We ran DFT (LDA) on the (100) surface of Y2Sc5N7 [C2/m] (10.2 Å film) (remark: doubtful: it includes the strain energy of another functional's geometry) and found that its surface formation energy is 1.7 J/m².
We ran DFT-r2SCAN on tetragonal Zr4NiP(101) [P4/mcc] (thickness t = 8.1 Å) and found that its surface formation energy is 1.8 J/m².